clean Ge(001)-2x1, reaction SiH3Cl(g) → SiH2Cl* + H* (dissociative adsorption) at neighbouring atoms of two dimers in one row (bare Ge and bare Ge), cell cross-section 2.56 nm² parallel to the surface by r2SCAN+rVV10 (remark: this method missed its lab check on barriers) -> E_a from the adsorbed state 0.48 eV, ΔE‡ measured from the infinitely separated reactants 0.09 eV, activation energy of the reverse reaction 1.47 eV, overall kinetic barrier (largest cumulative energy climb between any state and a later one) 0.48 eV
amorphous In-Ga oxide (In:Ga = 1:1), Ga atom (bonded to 4 O; 3.54 Å from the defect) at interstitial H (charge -1; as H on metal; nearest metals In at 1.9 Å, In at 2.0 Å, Ga at 2.6 Å, In at 2.9 Å and Ga at 3.4 Å) by r2SCAN (remark: such values missed their lab check; a learned potential made the glass; usually not the lowest form at this charge; includes a lasting rearrangement of the glass) -> C_Q(⁷¹Ga) 26.6 MHz, EFG tensor asymmetry 0.53
aqueous [Fe(NH3)3(OH)(H2O)2]²⁺, octahedral, sextet by ωB97M-V/SMD//B3LYP-D4 with no outer waters -> lowest Wiberg bond order from Fe to ammonia 0.23, highest Wiberg bond order from Fe to ammonia 0.28, Wiberg index W_Fe–OH 0.65, Fe–O(water) Wiberg bond order 0.17
bare Cu(111), Br atom (bonded to B, and to Cu of the surface; one of 3 alike) of intact adsorbed BBr3, coverage 1.14 per nm² by r2SCAN+rVV10 (remark: at best metastable, as a reacted form is lower) -> r(Br-B) 2.07 Å, adsorbate–surface Br–Cu bond length 2.55 Å, z − z(top heavy atom of the adsorbate-free surface) 2.6 Å
NiSi2, close-packed B-type step (triangular microfacet) on the (111) surface, fluorite structure, unreconstructed, terrace ending in a whole Si-Ni-Si layer, one layer high, from the vicinal (331) surface with terraces 7.7 Å wide, second lowest-energy edge termination in PBEsol at midway chemical potentials, whose least coordinated atom is Ni with 4 neighbours, with 1 fewer Si atom per period than the crystal and its terraces would have by RPBE on rescaled PBEsol geometries (remark: such dipoles came out smaller than the few measured ones) -> step-edge dipole p_step per unit cell along the step (positive if the work function drops) -0.032 D
polar orthorhombic (Pca21) ZrO2 with uncompensated vacancies on 1.56% of the O sites, stress-free, Zr32O63 cell by PBEsol (remark: not checked against measurements) -> cell parameter a 5.255 Å, b 5.051 Å, unit-cell dimension along the c axis 5.062 Å
an isolated pair of neutral Mg and Xe atoms, lowest electronic state found, classical scattering by the repulsive part of the potential, by centre-of-mass energy by scalar-relativistic r2SCAN (remark: not checked against measurements) -> elastic momentum-transfer cross section Q_m at 100 eV 4.24 Å², elastic momentum-transfer cross section Q_m at 300 eV 2.38 Å², elastic momentum-transfer cross section Q_m at 1000 eV 1.19 Å², elastic momentum-transfer cross section Q_m at 3000 eV 0.555 Å²
insertion NbF5(g) + SiF2(g) → Nb(SiF3)F4(g) by ωB97M-V//ωB97X-D3(BJ) (remark: this method missed its lab check on transition metals' reaction enthalpies) -> ΔH_r(T = 298 K) -99.8 kJ mol⁻¹, reaction Gibbs energy Δ_rG at 100 °C and 1 bar -42.2 kJ mol⁻¹, reaction Gibbs energy Δ_rG at 200 °C and 1 bar -26.2 kJ mol⁻¹, reaction Gibbs energy Δ_rG at 300 °C and 1 bar -10.3 kJ mol⁻¹, reaction Gibbs energy Δ_rG at 400 °C and 1 bar 5.5 kJ mol⁻¹
wurtzite ZnO (P63mc), B on Zn's site, charge +1, no free-carrier scattering, averaged over directions by PBEsol (partly with r2SCAN force constants) + T-matrix and Boltzmann transport (remark: the same calculation in r2SCAN missed its lab check on dopants that give free carriers; the defect's scattering is probably a little low) -> κ_lat(300 K) at a defect concentration of 1×10¹⁷ cm⁻³ 46.4 W m⁻¹ K⁻¹, κ_L at 300 K with 1 × 10¹⁸ defects/cm³ 46.2 W m⁻¹ K⁻¹, phonon contribution to the thermal conductivity at 300 K with 1 × 10¹⁹ defects per cm³ 44.6 W m⁻¹ K⁻¹, k_ph (300 K, defect conc. 1e20 cm⁻³) 34.6 W m⁻¹ K⁻¹, κ_L at 300 K with 1 × 10²¹ defects/cm³ 15.0 W m⁻¹ K⁻¹
Au (Fm-3m), Pb substituting for Au at an intrinsic stacking fault (ISF) on (111) by r2SCAN (VASP) -> defect relaxation volume away from the fault, in the bulk-like region 10.1 Å³
2H-MoS2 (P63/mmc) with P on 2.08% of the S sites (7.7×10²⁰ cm⁻³), bulk layered crystal, periodic array of neutral dopants, at the undoped r2SCAN+rVV10 lattice, no spin-orbit coupling by TASK on r2SCAN+rVV10 geometries (remark: the same calculation in HSE06 missed its lab check; the band edge that is followed isn't the host's outermost in this method) -> calculated bandgap shift of the undoped host with the same number of holes and a uniform compensating background 0.007 eV
4H-SiC (P63mc) with Al on 2.08% of the Si sites (1.0×10²¹ cm⁻³), periodic array of neutral dopants, site beside 4 C (hexagonal), at the undoped r2SCAN lattice, site symmetry 3m, no spin-orbit coupling by LAK on r2SCAN geometries (remark: the same calculation in HSE06 missed its lab check; another form is close in energy, and other methods may prefer it) -> calculated doping-induced change in the separation of the host-like conduction and valence band edges -0.011 eV
rutile MgF2 (P42/mnm), P on Mg's site by r2SCAN -> QTAIM charge of the P atom with the defect in the +3 charge state 4.05 e, QTAIM charge of the P atom with the defect in the +1 charge state 2.27 e, QTAIM charge of the P atom with the defect in the 0 charge state 1.40 e, QTAIM charge of the P atom with the defect in the -1 charge state 0.71 e, QTAIM charge of the P atom with the defect in the -2 charge state 0.06 e, QTAIM charge of the P atom with the defect in the -3 charge state -0.70 e
saddle point for gas-phase formation of Al(SiH2Cl)(CH3)2 from Al(CH3)2Cl and SiH2 by insertion, singlet PES, step 2/2 by ωB97X-D3(BJ) -> distance between the Al and Cl atoms whose bond is broken in the reaction 3.12 Å, MBO(Al–Cl) for the bond broken during the reaction 0.13, Al-Si bond distance (bond that forms during the reaction) 2.42 Å, Al-Si Mayer bond order (bond formed by the reaction) 0.83, Si-Cl bond distance (bond that forms during the reaction) 2.12 Å, Si-Cl Mayer bond order (bond formed by the reaction) 0.98
AlN(0001), with NH2 on three in four of the top Al atoms and NH3 on the rest, aniline adsorbed, 1.00 nm² cell by transition-state theory on r2SCAN+rVV10 (remark: not checked against measurements; the polar slab has an unscreened field) -> activation energy for molecular desorption from the Arrhenius equation at 250 °C 0.55 eV, base-10 logarithm of the Arrhenius A factor for non-dissociative desorption in s⁻¹ at 250 °C 16.7, log10[k_des,mol (s⁻¹)] at 150 °C 10.1, log10[k_des,mol (s⁻¹)] at 250 °C 11.4, log10[k_des,mol (s⁻¹)] at 350 °C 12.2, log10[k_des,mol (s⁻¹)] at 450 °C 12.8
Ca- and Mo-codoped o-HfO2 (Pca2₁), Ca at 6.25% and Mo at 6.25% of the cation sublattice, stress-free, one Hf28Ca2Mo2O64 SQS, monodomain, 1 = long axis, 3 = polarization direction with fluorite as the nonpolar reference by r2SCAN+rVV10 (remark: not checked against measurements) -> stiffness matrix element C44 89 GPa, stiffness matrix element C55 86 GPa, stiffness matrix element C66 125 GPa
a-InGaZnO4 cooled at a rate of 3 × 10¹² K/s, Zn atom (bonded to 4 O and 1 H; to 4 O without the defect; 1.69 Å from the defect) at interstitial H (charge -1; as H on metal; nearest metals Zn at 1.6 Å, Zn at 1.7 Å, Ga at 2.7 Å, In at 2.9 Å and In at 3.3 Å) by r2SCAN (remark: such values missed their lab check; a learned potential made the glass; usually not the lowest form at this charge) -> ⁶⁷Zn C_Q 19.6 MHz, EFG tensor asymmetry 0.33
zinc-blende GaAs (F-43m), C at an interstitial site, q = 0, S = 1, approx. Cs point group by PBEsol on HSE06 geometries -> total net spin on arsenic atoms 0.98 electrons, total net spin on carbon atoms 0.69 electrons, total net spin on gallium atoms 0.33 electrons
SiO2(101) (α-cristobalite, single SiOH: 4.9 nm⁻²), O atom (in C4H10AlO4; bonded to H and O) of the adsorbed product of the step O-AlMe(OiPr)* + O3 → O-AlMe(OCMe2-OOOH)* (earlier: AlMe2(OiPr) monomer binds at O-H and loses Me as CH4), coverage = 0.61/nm2 by r2SCAN on r2SCAN+rVV10 geometries (remark: the product may have lower forms) -> ground-state q_Bader(O) -0.59 e
gaseous Sr(C5Me5)⁺, singlet, cation of: (pentamethylcyclopentadienyl)strontium by ωB97X-D3(BJ) -> energy of zero-point vibrations 6.053 eV
the gas-phase reaction B(nBu)Cl2 → BHCl2 + C4H8, C4H8: 1-butene by ωB97M(2)//PBE0-D3(BJ) (remark: the same calculation in ωB97M-V missed its lab check) -> enthalpy of activation at 298 K (one step) 156.8 kJ mol⁻¹
gas-phase dissociation AlMe2(nPr)⁻ → AlMe(nPr) + CH3⁻ by ωB97M-V//ωB97X-D3(BJ) (remark: not checked against measurements; the ion is at best metastable) -> ΔE of dissociation at 0 K 3.46 eV
thermal atomic layer deposition of Ir on the (211) face of iridium by successive exposures to dicarbonyl(cyclopentadienyl)iridium(I), O2 and H2, doses: 10 Pa for 2 s then 100 Pa for 10 s then 100 Pa for 10 s, with 5 s purges by a mean-field microkinetic model on optB88-vdW//rev-vdW-DF2 (worse than guessing on published processes) (remark: this model missed its lab check; every site acts as a step edge in the model; the precursor already loosens a ligand as it lands; the model has no sink for the precursor's carbon, so any that stays limits growth; self-limited growth; the outcome rests on a by-product's vapour pressure, which is very unsure) -> net Ir growth per cycle at 400 °C 8.1 atoms/nm²
amorphous Si3N4 with NH2 and NH surface densities of 4.3 and 4.3 nm⁻², respectively, surface Si atom (bonded to H and 3 N; 2.2 Å below the adsorbate-free surface's top heavy atom) beside reacted SiHMe3 (split into C3H9Si (on N) and H (on Si)), coverage = 0.86/nm2 by r2SCAN ΔSCF on r2SCAN+rVV10 geometries (remark: its lab check passed, but had no case like this; one small patch, and a learned potential made the glass; the surface is metastable, as it has a lower form; other products may be lower) -> Si 2p3/2 XPS peak position on a binding-energy scale zeroed at the adsorbate-free surface's vacuum level and calibrated with one measured line 104.69 eV, ΔE_B(Si 2p3/2) relative to the substrate line -0.54 eV, initial-state contribution to the Si 2p3/2 core-level shift relative to the substrate peak -0.61 eV, final-state term of ΔE_B(Si 2p3/2) relative to the substrate peak 0.07 eV
gaseous triazole, name: 1,2,4-triazole by ωB97X-D3(BJ) -> energy of zero-point vibrations 1.651 eV, smallest harmonic wavenumber 575 cm-1, highest harmonic vibrational frequency 3693 cm-1
hydroxylated monoclinic HfO2(-111), with 2.3 terminal OH and 2.3 bridging OH per nm², surface O atom (bonded to 2 Hf; 0.7 Å below the adsorbate-free surface's top heavy atom) beside the adsorbed product of the step O-H* + (O)2Hf(C5H5)(NMe2)* → (O)3Hf(C5H5)* + HNMe2 (earlier: HfCp(NMe2)3 binds at O-H and loses NMe2 as HNMe2, then the grafted group loses NMe2 as HNMe2 to another O-H), coverage 0.76 per nm² by r2SCAN ΔSCF on r2SCAN+rVV10 geometries (remark: its lab check passed, but had no case like this; the product may have lower forms) -> O 1s XPS peak position on a binding-energy scale zeroed at the adsorbate-free surface's vacuum level and calibrated with one measured line 534.18 eV, ΔE_B(O 1s) relative to the substrate line -1.03 eV, initial-state contribution to the O 1s core-level shift relative to the substrate peak -1.07 eV, final-state term of ΔE_B(O 1s) relative to the substrate peak 0.04 eV
the reaction NHN* → N2* + H* on Rh(111) by harmonic transition-state theory on rev-vdW-DF2 (remark: this method missed its lab check on barriers; the saddle is mainly another motion than the bond's breaking) -> log10 of the forward rate constant in s⁻¹ at 200 °C 7.1, log10 of the forward rate constant in s⁻¹ at 300 °C 8.3, log10 of the forward rate constant in s⁻¹ at 400 °C 9.2, log10 of the backward rate constant in site⁻¹ s⁻¹ at 300 °C and unit coverages -3.0
ion-pair dissociation of gaseous Ir(OH) into Ir⁺ and OH⁻ by electron impact by ωB97M-V//ωB97X-D3(BJ) (remark: not checked against measurements; a ground state's spin is unsure) -> reaction threshold energy from thermochemistry at 0 K 10.52 eV
initially clean MgO(100) with 5.7 adsorbed HF molecules per nm², simulation cell with a 1.41 nm² cross-section parallel to the surface by r2SCAN+rVV10 (remark: a rebuilt layer, which a real surface needn't reach) -> no. of broken back bonds (whole cell) 22
electron-attachment-induced cleavage of vapor-phase ScOBr into neutral ScO and the atomic bromine anion by B2GP-PLYP-D3(BJ)//ωB97X-D3(BJ) (remark: not checked against measurements) -> reaction threshold energy from thermochemistry at 0 K 0.90 eV
Si dangling bond back-bonded to two N and one O near the Si4O5N2/Si(001) interface, 1.9 Å into the amorphous Si4O5N2 from interface 1, total charge 0, reaction: Si-H + HCl → Si-Cl + H2 by r2SCAN (remark: one path at one site in one model; only H's modes are counted; not checked against measurements) -> ΔZPE of the forward barrier for H -0.063 eV, ΔZPE of the forward barrier for D -0.044 eV, zero-point vibrational energy correction to the reverse activation barrier, ordinary hydrogen (¹H) 0.069 eV, ΔE_ZPE,rev (D) 0.049 eV, reaction-energy shift from zero-point motion for ¹H -0.132 eV, ΔZPE of reaction for D -0.093 eV
aqueous-phase Si–O bond rupture by HF2⁻ in a strained SiO2 model (Si(OH)2-O unit of the Si(OH)2O(SiH2O) ring), extra explicit waters: 3, etchant: 1 M, mechanism: associative by LC-ωPBE-D3(BJ)/SMD//B3LYP-D4 (remark: this method missed its lab check; the change with temperature is unreliable) -> per-bond log10 TST rate (rate in s⁻¹) for 1 M etchant at T = 80 °C 7.3